First-principles data

F-43m GaAs(110) on I-42d CuGaSe2(110) | r2SCAN+rVV10 | interfacial work of separation: 1.36 J/m2 | closest atomic contact across the interface: 2.33 Å | interface dipole: -0.12 eV
hexagonal Ni<sub>3</sub>N(0001) deposited on cubic ScF<sub>3</sub>(110) | r2SCAN+rVV10 (remark: this method failed a lab check: work of separation) | interfacial work of separation: 0.67 J/m2
cubic SrTe(100) deposited on tetragonal LuVO<sub>4</sub>(110) | r2SCAN+rVV10 | interfacial work of separation: 0.46 J/m2 | minimum distance across the interface d<sub>min</sub>: 2.53 Å | interface dipole: -0.32 eV
Ag(111) on PtSi(111) (MnP structure) | r2SCAN+rVV10 | interfacial work of separation: 2.22 J/m2 | work of adhesion (capped at twice the metal surface energy): 2.22 J/m2 | equilibrium wetting angle θ<sub>eq</sub>: 38 deg | interfacial distance: 1.90 Å
cubic TmN(100) deposited on cubic Lu<sub>2</sub>O<sub>3</sub>(100) | r2SCAN+rVV10 | interfacial work of separation: 1.07 J/m2 | minimum distance across the interface d<sub>min</sub>: 2.07 Å | interface dipole: 0.08 eV
Os(0001) bonded to Fe2P-type Pd<sub>2</sub>Si(10−11) | r2SCAN+rVV10 | interfacial work of separation: 3.52 J/m2 | work of adhesion (capped at twice the metal surface energy): 3.52 J/m2 | equilibrium wetting angle θ<sub>eq</sub>: 92 deg | interfacial distance: 1.92 Å
Fm-3m Co2FeAl(110) on Pbam PbZrO3(001) | r2SCAN+rVV10 (remark: this method failed a lab check: work of separation) | interfacial work of separation: 1.37 J/m2
I-42m Ag2ZnSnS4(110) on I-4 ZnAl2Te4(100) | r2SCAN+rVV10 | interfacial work of separation: 0.21 J/m2 | minimum distance across the interface d<sub>min</sub>: 2.27 Å | interface dipole: 0.42 eV
Au(111) bonded to B-terminated rhenium diboride-type ReB<sub>2</sub>(0001) | r2SCAN+rVV10 | interfacial work of separation: 1.58 J/m2 | work of adhesion (capped at twice the metal surface energy): 1.58 J/m2 | equilibrium wetting angle θ<sub>eq</sub>: 73 deg | interfacial distance: 2.24 Å
tetragonal TiH<sub>2</sub>(112) deposited on cubic SiGe(110) | r2SCAN+rVV10 (remark: this method failed a lab check: work of separation) | interfacial work of separation: 1.77 J/m2
tetragonal CaWO<sub>4</sub>(001) deposited on monoclinic AlGa<sub>3</sub>N<sub>4</sub>(010) [wurtzite (11-20)] | r2SCAN+rVV10 | interfacial work of separation: 1.88 J/m2 | minimum distance across the interface d<sub>min</sub>: 1.79 Å | interface dipole: 0.35 eV
cubic Ni<sub>3</sub>Ge(111) deposited on tetragonal TeO<sub>2</sub>(101) | r2SCAN+rVV10 (remark: this method failed a lab check: work of separation) | interfacial work of separation: 1.02 J/m2
Cu(111) bonded to Sr-terminated orthorhombic perovskite-type SrSnO<sub>3</sub>(010) | r2SCAN+rVV10 (remark: this method failed a lab check: a work of adhesion's change between two substrates) | interfacial work of separation: 0.82 J/m2 | work of adhesion (capped at twice the metal surface energy): 0.82 J/m2 | equilibrium wetting angle θ<sub>eq</sub>: 124 deg
cubic TiPtGe(100) deposited on hexagonal YCuO<sub>2</sub>(11-22) | r2SCAN+rVV10 | interfacial work of separation: 2.40 J/m2 | minimum distance across the interface d<sub>min</sub>: 1.82 Å | interface dipole: 1.06 eV
Fm-3m LaSb(100) on P63/mmc LiO(10-12) | r2SCAN+rVV10 (remark: this method failed a lab check: work of separation) | interfacial work of separation: 2.06 J/m2
orthorhombic Si<sub>2</sub>CN<sub>4</sub>(100) deposited on HfO<sub>2</sub>(110) [Pca2<sub>1</sub>] | r2SCAN+rVV10 | interfacial work of separation: 2.02 J/m2 | minimum distance across the interface d<sub>min</sub>: 1.63 Å | interface dipole: 1.77 eV